InGaZnO$_{4}$ (amorphous), O atom (bonded to 2 In and 1 Zn; to 2 In, 1 Ga and 1 Zn without the defect; 3.02 Å from the defect) at an O vacancy (charge +2; the missing O was bonded to 2 In and 1 Ga; nearest metals Ga at 2.4 Å, In at 2.5 Å, In at 2.5 Å, Ga at 3.0 Å and Zn at 3.1 Å) / LAK on r²SCAN geometries (remark: such values missed their lab check; a learned potential made the glass) / quadrupole coupling C_Q of ¹⁷O 4.63 MHz